Hf2Ta3V2C7 (R3m, #160) by DFT (PBEsol) -> bulk modulus 304 GPa
Ni3PtAg2Cu2Al8 (Fmm2, #42) by PET-OMat-S (machine-learned potential) -> bulk modulus 116 GPa
TiPdIn (P63/mmc, #194) by PET-OMAD-S (machine-learned potential) -> bulk modulus 136 GPa
SrAgAl5Ga (P4mm) by PET-OMAD-S (machine-learned potential) -> bulk modulus 63 GPa